Simulation summary

Q: What does r2SCAN meta-GGA give for an O vacancy holding two H (charge +2) in amorphous In-Ga-Zn oxide (In:Ga:Zn = 10:1:1) (remark: not checked against measurements; a learned potential made the glass; with the core hole its sign may differ; some sites include a lasting rearrangement of the glass)?
A: The scatter (1σ) of the initial-state O 1s binding-energy shift (among 7 sites, each averaged over the O other than a hydroxyl's within 4 Å of the defect, relative to the same atoms without it) is 0.06 eV.